Simulation summary

Compound  Space group  Method  Energy width ΔE of the hyperbolic window [eV]  Average interband ε₂ between 800 and 2500 nm
Y2Ni4InSn3  P-4m2  DFT-r2SCAN  0.00  23